Formula & Symmetry & Theory & Result \\
\hline
TiBiO$_3$ & Pm$\bar{3}$m, no. 221 & r2SCAN+SOC & theoretical band-gap energy 0.00 eV \\
Zr3Se2Te4 & P-3m1 & rVV10 & min. optical phonon freq. at Γ (imag. as negative) 21.18 cm-1 \\